Relaxed structures from a DFT study of Zn on Al's site near the interface of amorphous Al2O3 on amorphous InGaZnO4

They can include metastable forms and reference structures, such as a clean host or a free molecule. Learned potentials proposed many of the starting structures, and made any amorphous part.

A periodic cell (Al51Ga20In20O158Zn21, net moment 1 μB), relaxed in r2SCAN:
270
Lattice="11 0 0 0 11 0 0 0 25.6374" pbc="T T T"
O 7.587 9.514 0.214
O 0.291 9.943 0.24
Ga 8.312 3.764 0.314
In 2.582 3.972 0.488
O 5.71 7.244 0.646
Zn 6.939 0.272 0.69
Zn 3.565 0.561 0.675
Ga 5.705 5.344 1.074
O 8.972 5.342 1.099
In 3.594 7.544 1.078
O 1.413 7.74 1.137
In 9.419 9.108 1.061
O 5.862 3.261 1.195
In 10.961 6.163 1.183
O 3.851 5.416 1.3
O 3.098 2.226 1.637
O 9.097 2.678 1.621
O 3.356 9.84 1.598
Zn 10.997 2.912 1.655
O 0.426 0.987 1.754
Zn 1.479 9.665 1.849
O 0.943 4.491 2.186
O 5.829 0.307 2.354
O 9.648 7.558 2.543
O 8.806 10.613 2.474
Ga 5.811 2.138 2.583
O 6.397 5.59 2.865
Zn 8.45 5.826 2.956
Ga 10.379 0.319 3.098
O 4.307 7.718 3.093
Ga 2.85 2.041 3.433
Zn 8.862 2.891 3.52
O 0.407 9.74 3.501
In 4.285 9.898 3.493
O 1.055 6.732 3.708
O 7.17 2.1 3.835
O 4.601 2.699 3.895
Zn 4.995 4.712 3.975
Ga 1.343 4.888 3.978
Ga 10.736 7.995 3.984
In 7.393 10.936 4.149
O 2.911 0.375 4.152
O 9.349 4.571 4.263
Zn 2.879 7.136 4.27
In 6.041 7.343 4.306
O 1.635 3.017 4.36
O 10.108 1.477 4.5
O 6.037 9.407 4.465
O 3.209 5.202 4.566
O 7.932 6.916 5.024
Zn 1.611 10.205 5.036
O 2.965 8.848 5.132
Ga 5.715 2.434 5.512
O 6.171 4.244 5.532
O 8.775 10.074 5.5
Zn 0.121 2.959 5.662
O 10.659 8.132 5.784
O 0.848 4.914 5.896
O 6.589 0.905 5.956
In 8.274 5.005 5.972
O 5.055 6.833 6.127
In 2.79 4.054 6.381
In 9.774 0.554 6.516
O 4.136 2.337 6.588
In 8.675 8.253 6.624
Zn 0.284 6.534 6.743
O 0.832 10.755 6.728
In 3.872 8.296 6.944
O 9.714 2.64 7.033
Zn 2.731 0.935 7.098
O 1.488 2.531 7.171
O 4.138 10.401 7.313
Zn 5.64 5.397 7.373
O 9.404 6.3 7.399
O 1.744 7.676 7.607
In 6.341 10.831 7.683
O 7.419 4.436 7.799
O 7.024 8.819 7.809
Ga 0.804 9.286 7.879
O 3.986 4.516 8.036
O 8.424 0.416 8.165
In 8.07 2.559 8.518
Ga 4.39 2.717 8.557
O 10.101 9.026 8.583
O 6.057 1.887 8.65
In 0.237 3.05 8.794
Zn 8.527 5.513 9.033
O 3.306 1.172 9.111
O 4.18 8.326 9.056
Ga 3.856 10.222 9.22
O 5.912 6.113 9.263
O 1.934 9.759 9.338
O 10.929 1.107 9.507
O 9.435 3.812 9.648
Zn 2.237 7.596 9.58
In 6.29 8.147 9.662
O 5.671 10.403 9.825
O 1.688 3.885 10.006
In 9.333 10.952 10.031
Zn 1.623 0.516 10.098
Ga 9.975 7.891 10.099
O 8.304 7.066 10.22
Ga 4.675 5.281 10.323
O 4.524 3.414 10.384
O 0.47 6.905 10.36
Zn 6.08 1.288 10.566
O 8.033 1.531 10.586
O 3.184 6.398 10.761
Ga 2.869 2.991 11.199
O 9.759 9.355 11.271
In 1.189 5.308 11.592
O 2.174 1.374 11.69
In 9.192 2.856 11.714
O 3.37 9.35 11.82
O 5.884 8.482 11.942
O 5.428 5.921 12.003
Zn 7.517 6.27 11.962
Ga 4.213 7.502 11.962
O 5.184 1.228 12.246
O 10.983 3.625 12.258
O 8.121 4.53 12.385
Zn 4.985 10.328 12.367
O 2.825 4.219 12.543
O 10.097 1.038 12.705
Ga 0.917 1.238 13.012
Ga 9.794 8.92 13.066
O 8.29 7.748 13.191
Ga 2.28 9.1 13.319
Zn 4.348 4.894 13.416
O 0.539 8.252 13.397
O 3.264 7.346 13.504
O 0.56 5.588 13.623
Ga 5.9 2.037 13.699
O 7.756 2.164 13.739
Ga 6.679 8.436 13.745
O 1.503 10.727 13.9
O 5.868 3.845 14.018
Al 7.751 4.042 14.04
Al 0.079 3.955 14.056
O 6.226 10.186 14.053
O 0.972 2.446 14.348
O 9.492 9.94 14.542
Al 0.638 6.958 14.63
In 9.303 1.076 14.747
O 9.439 3.74 14.81
O 7.474 5.568 15.013
O 3.073 9.21 15.12
O 5.731 7.6 15.202
O 4.127 5.679 15.341
Al 3.635 7.492 15.327
O 5.317 1.451 15.4
O 10.194 7.234 15.583
Al 1.903 10.422 15.643
O 1.968 6.742 15.723
Al 6.175 10.923 15.66
O 3.073 3.365 15.834
Al 5.834 5.653 15.805
O 0.66 4.229 16.04
Al 8.63 6.489 16.045
Al 9.819 8.977 15.996
Al 1.414 2.479 16.094
Al 2.446 5.015 16.064
O 7.835 0.278 16.191
O 2.251 0.954 16.343
O 8.181 8.26 16.328
O 0.427 9.676 16.402
O 10.528 1.837 16.495
Al 4.587 2.74 16.461
Al 9.834 3.562 16.642
O 5.75 4.085 16.791
O 5.5 9.752 16.781
Al 6.493 8.221 16.881
O 8.093 2.788 17.17
O 8.943 5.126 17.152
O 6.681 6.393 17.33
O 3.955 7.649 17.299
Al 7.309 4.291 17.607
Al 7.923 1.149 17.723
O 2.501 5.169 17.827
O 2.717 10.132 17.781
Al 4.19 9.29 17.881
O 4.264 1.93 17.989
O 1.532 2.561 18.074
Al 0.966 9.573 18.125
Al 2.622 1.017 18.197
Al 2.7 6.837 18.306
O 10.302 3.495 18.49
O 1.33 7.9 18.49
O 6.481 0.589 18.579
Al 10.854 1.777 18.63
Al 1.167 4.276 18.669
O 6.738 8.537 18.66
O 10.207 9.096 18.661
O 0.841 0.223 18.84
O 9.269 0.78 18.804
O 0.13 5.706 18.939
Al 7.231 6.834 19.079
Al 9.453 5.016 19.227
O 7.534 4.657 19.312
O 8.956 6.818 19.267
Al 10.702 7.41 19.272
Al 5.089 1.512 19.538
Al 6.388 10.099 19.629
O 4.634 9.462 19.653
Al 9.426 10.26 19.706
O 3.341 6.674 19.92
O 3.364 0.818 19.971
O 6.08 6.357 20.302
O 1.889 4.209 20.367
O 0.411 1.935 20.461
O 5.961 2.847 20.457
O 7.919 9.897 20.514
Al 0.892 0.219 20.722
O 1.895 9.71 20.748
Al 6.205 4.64 20.773
Zn 4.834 7.673 20.762
O 5.789 0.395 20.896
O 9.762 4.728 20.968
O 0.067 7.468 21.017
Al 3.607 10.28 20.991
Al 2.94 5.457 21.075
O 10.316 10.486 21.17
Al 1.284 2.994 21.499
O 4.397 4.606 21.665
Al 6.649 1.748 21.787
Al 0.053 5.783 21.825
Al 1.611 8.163 21.772
O 3.512 8.477 22.024
O 6.306 8.655 22.02
O 8.292 2.399 22.243
O 1.827 6.297 22.174
O 7.185 4.869 22.328
Al 7.718 9.713 22.253
Al 8.88 4.228 22.429
O 1.051 0.449 22.523
O 2.691 2.487 22.521
O 0.435 3.987 22.655
O 3.91 10.991 22.718
Al 4.16 3.379 22.913
Al 10.643 10.271 22.934
O 7.146 0.208 23.089
O 5.611 2.36 23.13
O 9.799 5.945 23.123
O 9.132 9.107 23.097
Al 2.506 0.88 23.302
O 0.778 8.866 23.291
O 5.019 6.546 23.592
Al 4.141 8.023 23.598
Al 6.556 5.808 23.704
Al 5.408 10.972 23.691
Al 9.3 7.461 23.812
Al 8.66 1.693 23.858
O 10.029 0.579 24.199
O 9.315 3.555 24.227
O 7.605 7.164 24.24
O 5.417 9.221 24.182
Al 0.097 3.96 24.35
O 4.081 3.506 24.68
O 2.866 8.132 24.783
O 2.164 0.561 24.96
Al 5.726 2.698 25.046
Al 1.07 8.422 25.028
O 6.668 4.638 25.09
O 5.212 0.851 25.236
O 7.505 1.997 25.201
O 1.001 5.181 25.222
Al 6.57 8.262 25.178
O 10.292 7.676 25.267
O 0.613 2.612 25.366
Al 0.463 0.781 25.518

A periodic cell (Al51Ga20In20O158Zn21, charge +1), relaxed in r2SCAN:
270
Lattice="11 0 0 0 11 0 0 0 25.6374" pbc="T T T"
O 7.575 9.491 0.242
Ga 8.29 3.759 0.306
O 0.277 9.929 0.253
In 2.571 3.959 0.496
O 5.682 7.191 0.617
Zn 6.935 0.259 0.698
Zn 3.55 0.551 0.687
Ga 5.69 5.313 1.078
O 8.954 5.339 1.089
In 3.571 7.522 1.096
O 1.388 7.73 1.148
In 9.412 9.1 1.069
O 5.869 3.255 1.188
In 10.944 6.153 1.177
O 3.836 5.393 1.331
O 3.092 2.219 1.649
O 9.087 2.693 1.622
O 3.345 9.825 1.608
Zn 10.992 2.905 1.655
O 0.408 0.982 1.755
Zn 1.467 9.656 1.853
O 0.924 4.489 2.195
O 5.828 0.308 2.373
O 9.637 7.548 2.55
O 8.792 10.618 2.474
Ga 5.801 2.142 2.586
O 6.387 5.58 2.873
Zn 8.438 5.821 2.95
Ga 10.367 0.315 3.1
O 4.302 7.708 3.1
Ga 2.841 2.042 3.444
Zn 8.855 2.891 3.521
O 0.395 9.738 3.508
In 4.274 9.895 3.5
O 1.047 6.732 3.729
O 7.155 2.12 3.848
O 4.592 2.709 3.9
Zn 4.975 4.718 3.974
Ga 1.332 4.887 3.986
Ga 10.726 7.992 3.988
In 7.372 10.937 4.14
O 2.911 0.379 4.17
O 9.345 4.574 4.258
Zn 2.869 7.137 4.279
In 6.033 7.338 4.312
O 1.631 3.021 4.374
O 10.103 1.485 4.496
O 6.024 9.401 4.477
O 3.199 5.207 4.586
O 7.922 6.913 5.033
Zn 1.602 10.208 5.037
O 2.956 8.85 5.136
Ga 5.705 2.438 5.51
O 8.761 10.076 5.486
O 6.154 4.257 5.556
Zn 0.124 2.961 5.672
O 10.646 8.138 5.792
O 6.565 0.902 5.947
O 0.839 4.917 5.913
In 8.289 5.007 5.972
O 5.048 6.835 6.142
In 2.785 4.069 6.402
In 9.76 0.562 6.49
O 4.131 2.352 6.603
In 8.658 8.258 6.613
Zn 0.279 6.543 6.745
O 0.82 10.767 6.729
In 3.861 8.3 6.948
O 9.709 2.649 7.033
Zn 2.721 0.941 7.102
O 1.487 2.542 7.192
O 4.124 10.402 7.322
Zn 5.649 5.389 7.356
O 9.399 6.306 7.407
O 1.733 7.689 7.61
In 6.328 10.829 7.671
O 7.42 4.441 7.8
O 7.019 8.822 7.809
Ga 0.792 9.298 7.877
O 8.413 0.423 8.137
O 3.993 4.527 8.067
In 8.067 2.554 8.519
Ga 4.388 2.708 8.564
O 10.09 9.049 8.599
O 6.057 1.884 8.655
In 0.223 3.054 8.802
Zn 8.529 5.514 9.035
O 3.299 1.171 9.123
O 4.167 8.326 9.067
O 5.906 6.117 9.245
Ga 3.846 10.226 9.229
O 1.921 9.765 9.343
O 10.918 1.123 9.538
Zn 2.225 7.622 9.583
O 9.416 3.809 9.658
In 6.287 8.156 9.661
O 5.669 10.393 9.818
O 1.668 3.888 10.031
In 9.332 10.92 9.977
Zn 1.612 0.519 10.113
Ga 9.965 7.9 10.11
O 8.296 7.067 10.22
Ga 4.639 5.276 10.267
O 4.513 3.411 10.388
O 0.464 6.919 10.353
Zn 6.091 1.263 10.56
O 8.044 1.498 10.586
O 3.166 6.398 10.751
Ga 2.867 2.989 11.199
O 9.752 9.364 11.279
In 1.194 5.343 11.588
O 2.164 1.384 11.702
In 9.175 2.82 11.732
O 3.378 9.354 11.816
Ga 4.212 7.504 11.948
O 5.892 8.46 11.942
O 5.417 5.899 11.967
Zn 7.513 6.279 11.959
O 5.194 1.221 12.235
O 10.922 3.707 12.264
O 8.126 4.54 12.382
Zn 4.995 10.32 12.379
O 2.837 4.236 12.539
O 10.129 1.079 12.762
Ga 0.951 1.228 13.062
Ga 9.798 8.923 13.073
O 8.297 7.742 13.19
Ga 2.294 9.113 13.324
Zn 4.364 4.915 13.411
O 0.552 8.27 13.395
O 3.279 7.337 13.495
O 0.605 5.615 13.623
Ga 5.919 2.039 13.674
O 7.779 2.183 13.732
Ga 6.694 8.437 13.757
O 1.534 10.732 13.937
O 5.88 3.851 13.982
Al 7.761 4.061 14.048
O 6.246 10.192 14.039
Al 0.079 4.003 14.072
O 1.044 2.53 14.305
Al 0.658 6.984 14.637
O 9.486 9.935 14.551
In 9.294 1.064 14.776
O 9.444 3.794 14.818
O 7.472 5.579 15.019
O 3.126 9.221 15.092
O 5.747 7.609 15.211
O 4.146 5.692 15.337
Al 3.667 7.505 15.321
O 5.327 1.464 15.37
O 10.207 7.23 15.584
Al 6.18 10.931 15.649
O 1.99 6.775 15.727
Al 1.967 10.419 15.69
O 3.09 3.403 15.844
Al 5.845 5.69 15.832
O 0.676 4.268 16.046
Al 8.641 6.489 16.046
Al 9.832 8.975 16.007
Al 1.429 2.518 16.073
Al 2.465 5.052 16.078
O 7.826 0.292 16.205
O 2.265 1 16.311
O 8.197 8.257 16.333
O 10.555 1.872 16.421
Al 4.603 2.75 16.44
O 0.449 9.661 16.381
Al 9.831 3.567 16.645
O 5.765 4.096 16.776
O 5.523 9.758 16.767
Al 6.522 8.245 16.911
O 8.098 2.778 17.183
O 8.943 5.132 17.17
O 6.694 6.404 17.349
O 3.98 7.664 17.296
Al 7.314 4.284 17.613
O 2.706 10.138 17.661
Al 7.893 1.134 17.765
O 2.517 5.21 17.85
Al 4.197 9.325 17.852
O 4.291 1.916 17.951
O 1.541 2.58 18.059
Al 0.971 9.57 18.099
Al 2.63 1.042 18.163
Al 2.753 6.874 18.335
O 10.321 3.502 18.483
O 1.367 7.92 18.545
Al 10.889 1.789 18.649
O 10.201 9.086 18.619
O 6.49 0.542 18.655
O 9.331 0.805 18.736
Al 1.175 4.293 18.66
O 6.788 8.54 18.686
O 0.873 0.214 18.823
O 0.125 5.721 18.936
Al 7.227 6.85 19.102
Al 9.453 5.005 19.238
O 7.547 4.613 19.329
O 8.954 6.805 19.324
Al 10.703 7.422 19.275
Al 5.104 1.472 19.501
O 4.571 9.468 19.581
Al 9.476 10.31 19.669
Al 6.364 9.958 19.811
O 3.312 0.869 19.927
O 3.397 6.691 19.969
O 6.02 6.26 20.227
O 1.879 4.219 20.365
O 0.43 1.924 20.454
O 5.979 2.777 20.464
O 7.989 10.225 20.531
Al 0.976 0.213 20.712
Al 6.194 4.561 20.77
O 2.007 9.738 20.798
O 5.592 0.349 20.924
Zn 4.878 7.617 20.872
O 9.777 4.697 20.973
O 0.103 7.456 21.017
Al 3.733 10.386 20.964
Al 2.955 5.433 21.085
O 10.433 10.398 21.105
O 6.32 8.771 21.448
Al 1.293 2.984 21.5
O 4.394 4.558 21.654
Al 6.606 1.653 21.818
Al 0.056 5.759 21.845
Al 1.654 8.193 21.781
O 3.553 8.432 22.058
O 1.832 6.299 22.16
Al 7.644 9.658 22.174
O 8.265 2.349 22.253
O 7.184 4.853 22.305
Al 8.858 4.184 22.41
O 1.023 0.47 22.529
O 2.689 2.466 22.524
O 0.463 3.993 22.66
O 3.877 10.961 22.774
Al 4.154 3.354 22.924
Al 10.625 10.261 22.89
O 9.092 9.092 23.023
O 7.041 0.134 23.058
O 5.614 2.372 23.144
O 9.791 5.947 23.115
Al 2.48 0.864 23.322
O 0.77 8.867 23.288
O 5.029 6.525 23.497
Al 4.142 7.991 23.646
Al 6.56 5.788 23.688
Al 5.365 10.888 23.748
Al 9.282 7.469 23.785
Al 8.681 1.703 23.872
O 10.011 0.55 24.194
O 9.312 3.544 24.209
O 7.577 7.18 24.196
Al 0.093 3.949 24.349
O 5.377 9.175 24.256
O 4.069 3.498 24.691
O 2.833 8.068 24.79
O 2.145 0.547 24.981
Al 5.719 2.671 25.036
Al 1.045 8.41 25.029
O 6.668 4.628 25.078
O 7.507 1.976 25.201
O 0.992 5.169 25.226
Al 6.562 8.247 25.199
O 5.204 0.837 25.259
O 10.268 7.674 25.252
O 0.591 2.596 25.363
Al 0.443 0.762 25.519

A periodic cell (Al51Ga20In20O158Zn21, charge -1), relaxed in r2SCAN:
270
Lattice="11 0 0 0 11 0 0 0 25.6374" pbc="T T T"
O 7.568 9.488 0.23
O 0.269 9.924 0.243
Ga 8.316 3.737 0.266
In 2.567 3.958 0.481
O 5.704 7.208 0.647
Zn 6.884 0.242 0.659
Zn 3.547 0.545 0.651
Ga 5.695 5.319 1.062
O 8.952 5.323 1.08
In 3.578 7.523 1.071
O 1.382 7.72 1.137
In 9.402 9.089 1.056
O 5.842 3.248 1.183
In 10.934 6.143 1.152
O 3.837 5.396 1.309
O 3.077 2.209 1.63
O 9.081 2.67 1.611
Zn 10.983 2.894 1.638
O 3.338 9.829 1.594
O 0.404 0.969 1.745
Zn 1.462 9.648 1.835
O 0.915 4.48 2.186
O 5.813 0.293 2.35
O 9.633 7.534 2.542
O 8.802 10.582 2.495
Ga 5.806 2.124 2.57
O 6.388 5.573 2.864
Zn 8.439 5.795 2.932
Ga 10.373 0.304 3.097
O 4.298 7.708 3.087
Ga 2.841 2.027 3.425
Zn 8.852 2.879 3.506
O 0.403 9.725 3.501
In 4.276 9.889 3.48
O 1.056 6.725 3.721
O 7.161 2.085 3.829
O 4.594 2.684 3.885
Zn 4.987 4.696 3.966
Ga 1.335 4.879 3.968
Ga 10.728 7.979 3.973
In 7.386 10.921 4.144
O 2.906 0.366 4.155
O 9.331 4.558 4.26
Zn 2.878 7.126 4.271
In 6.033 7.329 4.296
O 1.636 3.009 4.363
O 10.103 1.467 4.499
O 6.027 9.394 4.459
O 3.203 5.191 4.559
O 7.916 6.91 5.037
Zn 1.604 10.19 5.032
O 2.963 8.84 5.131
Ga 5.707 2.421 5.503
O 6.162 4.23 5.53
O 8.759 10.07 5.515
Zn 0.111 2.953 5.657
O 10.646 8.122 5.775
O 0.839 4.904 5.891
O 6.581 0.894 5.951
In 8.263 4.997 5.97
O 5.046 6.826 6.123
In 2.783 4.038 6.367
In 9.768 0.551 6.517
O 4.13 2.322 6.582
In 8.668 8.243 6.625
Zn 0.281 6.53 6.734
O 0.826 10.747 6.725
In 3.872 8.294 6.942
O 9.703 2.637 7.03
Zn 2.723 0.927 7.095
O 1.477 2.523 7.171
O 4.133 10.397 7.311
Zn 5.63 5.394 7.376
O 9.404 6.291 7.398
O 1.739 7.676 7.605
In 6.341 10.825 7.682
O 7.411 4.438 7.802
O 7.019 8.811 7.813
Ga 0.8 9.285 7.884
O 3.976 4.507 8.018
O 8.419 0.417 8.17
In 8.066 2.56 8.522
O 6.053 1.887 8.649
Ga 4.385 2.717 8.553
O 10.097 9.028 8.59
In 0.234 3.05 8.799
Zn 8.529 5.512 9.036
O 3.303 1.169 9.108
O 4.178 8.328 9.053
Ga 3.855 10.222 9.22
O 5.901 6.111 9.264
O 1.932 9.759 9.339
O 10.931 1.099 9.494
O 9.431 3.809 9.647
Zn 2.239 7.598 9.578
In 6.287 8.145 9.671
O 5.673 10.402 9.815
O 1.686 3.892 10.003
In 9.334 10.954 10.034
Zn 1.623 0.516 10.105
Ga 9.972 7.898 10.112
O 8.303 7.067 10.221
Ga 4.68 5.282 10.346
O 4.518 3.417 10.378
O 0.47 6.914 10.356
Zn 6.079 1.281 10.565
O 8.034 1.531 10.592
O 3.188 6.407 10.76
Ga 2.864 3.001 11.202
O 9.758 9.363 11.282
In 1.19 5.322 11.593
O 2.166 1.385 11.689
In 9.186 2.851 11.739
O 3.372 9.359 11.819
O 5.888 8.487 11.945
O 5.431 5.928 12.01
Zn 7.52 6.285 11.978
Ga 4.216 7.51 11.967
O 5.187 1.228 12.243
O 10.969 3.657 12.249
O 8.111 4.537 12.379
Zn 4.982 10.329 12.391
O 2.836 4.242 12.53
O 10.108 1.045 12.726
Ga 0.929 1.238 13.037
Ga 9.796 8.939 13.088
O 8.291 7.764 13.191
Ga 2.285 9.11 13.328
Zn 4.346 4.905 13.443
O 0.541 8.27 13.402
O 3.269 7.347 13.503
O 0.552 5.617 13.613
Ga 5.909 2.037 13.695
O 7.767 2.17 13.732
Ga 6.683 8.444 13.768
O 1.529 10.739 13.919
O 5.87 3.842 14.004
Al 7.747 4.058 14.041
Al 0.082 3.982 14.052
O 6.233 10.2 14.051
O 1.02 2.499 14.314
Al 0.631 6.975 14.64
O 9.487 9.945 14.568
In 9.294 1.077 14.776
O 9.44 3.762 14.798
O 7.468 5.588 15.005
O 3.117 9.228 15.095
O 5.737 7.616 15.213
O 4.141 5.698 15.35
Al 3.654 7.51 15.334
O 5.318 1.459 15.392
O 10.189 7.242 15.598
O 1.977 6.767 15.71
Al 1.958 10.43 15.675
Al 6.173 10.929 15.666
O 3.089 3.401 15.832
Al 5.844 5.689 15.833
O 0.67 4.261 16.02
Al 9.826 8.988 16.038
Al 1.425 2.511 16.07
Al 2.453 5.046 16.072
Al 8.615 6.502 16.062
O 7.822 0.283 16.208
O 2.271 0.997 16.314
O 8.182 8.277 16.337
O 10.557 1.866 16.44
O 0.453 9.677 16.373
Al 4.594 2.754 16.456
Al 9.832 3.566 16.632
O 5.762 4.1 16.79
O 5.51 9.755 16.778
Al 6.514 8.252 16.935
O 8.934 5.119 17.14
O 8.092 2.763 17.16
O 6.701 6.416 17.334
O 3.959 7.666 17.301
Al 7.322 4.262 17.615
O 2.711 10.14 17.681
Al 7.88 1.13 17.767
O 2.505 5.201 17.834
Al 4.197 9.319 17.88
O 4.272 1.924 17.971
O 1.54 2.585 18.053
Al 0.974 9.574 18.094
Al 2.623 1.036 18.172
Al 2.723 6.864 18.338
O 10.313 3.503 18.47
O 1.333 7.912 18.488
Al 10.879 1.793 18.616
O 10.19 9.098 18.586
O 6.471 0.55 18.652
O 9.322 0.815 18.728
Al 1.169 4.297 18.664
O 6.755 8.533 18.713
O 0.863 0.225 18.802
O 0.116 5.716 18.916
Al 7.218 6.834 19.107
Al 9.451 5.011 19.231
O 7.568 4.614 19.313
O 8.948 6.813 19.284
Al 10.695 7.418 19.26
Al 5.091 1.469 19.518
O 4.571 9.493 19.609
Al 9.479 10.317 19.65
Al 6.36 9.962 19.874
O 3.312 0.836 19.951
O 3.326 6.709 19.959
O 6.02 6.277 20.239
O 0.43 1.93 20.436
O 5.945 2.839 20.432
O 1.879 4.223 20.364
O 8.01 10.202 20.507
Al 0.965 0.22 20.692
O 1.94 9.708 20.738
Al 6.201 4.609 20.754
Zn 4.882 7.66 20.852
O 5.671 0.423 20.952
O 9.771 4.708 20.967
O 0.086 7.461 20.997
Al 3.649 10.296 20.987
Al 2.936 5.467 21.087
O 10.419 10.428 21.096
Al 1.284 2.991 21.489
O 6.254 8.895 21.567
O 4.38 4.599 21.675
Al 6.606 1.751 21.765
Al 0.053 5.78 21.822
Al 1.633 8.16 21.757
O 3.488 8.464 22.06
O 8.264 2.369 22.229
O 1.814 6.283 22.194
Al 7.671 9.684 22.156
O 7.186 4.858 22.307
Al 8.873 4.192 22.421
O 1.039 0.458 22.511
O 2.683 2.477 22.52
O 0.429 3.968 22.651
O 3.883 10.974 22.747
Al 4.144 3.374 22.912
Al 10.635 10.251 22.866
O 9.101 9.091 23.013
O 7.15 0.185 23.118
O 5.615 2.394 23.128
O 9.796 5.953 23.106
Al 2.487 0.871 23.304
O 0.761 8.859 23.279
O 5.035 6.568 23.561
Al 4.131 8.033 23.617
Al 6.553 5.796 23.681
Al 5.395 10.905 23.685
Al 8.555 1.548 23.805
Al 9.283 7.471 23.769
O 9.995 0.53 24.168
O 9.293 3.567 24.209
O 7.584 7.177 24.199
Al 0.07 3.932 24.336
O 5.363 9.213 24.27
O 4.06 3.497 24.681
O 2.835 8.089 24.791
O 2.133 0.544 24.96
Al 5.714 2.687 25.026
Al 1.045 8.407 25.013
O 6.652 4.626 25.074
O 5.194 0.845 25.216
O 7.492 1.974 25.194
O 0.983 5.146 25.218
O 10.264 7.671 25.245
Al 6.544 8.244 25.174
O 0.575 2.583 25.355
Al 0.425 0.755 25.494
